Calculations on YAuOS [Cmme] with evGW@r2SCAN yield a computed band gap of 0.98 eV.
When unstrained BP (zinc blende, F-43m) is measured, the band gap is 2.0 eV. With HSE06, we obtain for wurtzite boron phosphide (+2.25% shear, axes [1-100] and [11-20]) a computed band gap of 1.54 eV.